Calculated properties

crystal & symmetry & method & ε$_{∞}$ (r2SCAN) \\
\hline
AgCu2TaS4 & P-42m & r2SCAN meta-GGA & 5.46 \\